DFT results

When the gas-phase dissociative ionization e⁻ + iPrCp → C5H4⁺ (SMILES [C]1C=CC=C1) + iPr + 2 e⁻ (parent molecule: isopropylcyclopentadienyl radical) is calculated with CCSD(T)//ωB97X-D3(BJ) (remark: not checked against measurements), the thermochemical threshold at 0 K is 13.01 eV.
When the reaction Ir(EtCp)(chd)* → Ir(cyclo[C(CHCH3)CHCHCHCH])(chd)* + H* on Ir(111) precovered with 5.0 O per nm² (1.61 nm² cell, chd: 1,3-cyclohexadiene) is calculated with harmonic transition-state theory on rev-vdW-DF2 (remark: this method missed its lab check on clean surfaces' barriers; an adsorbed state may be short-lived; may be too fast, as any rise to the separated fragments isn't counted), the log10 of the forward rate coefficient in s⁻¹ at 200 °C is 7.1, the log10 of the forward rate coefficient in s⁻¹ at 300 °C is 8.0 and the log10 of the forward rate coefficient in s⁻¹ at 400 °C is 8.7.